At the HSE06 on r2SCAN geometries level, an O atom (bonded to 1 In, 1 Ga and 1 Zn; 3.38 Å from the defect) at an O vacancy (charge 0; the missing O was bonded to 1 In and 2 Ga; nearest metals Ga at 1.9 Å, In at 2.2 Å, Ga at 3.0 Å, In at 3.0 Å and Zn at 3.5 Å) in amorphous InGaZnO₄ (a-InGaZnO₄) (remark: such values missed their lab check; a learned potential made the glass; includes a lasting rearrangement of the glass; the sign means little, as η is near 1) shows a C_Q (e²qQ/h) of ¹⁷O of -4.79 MHz.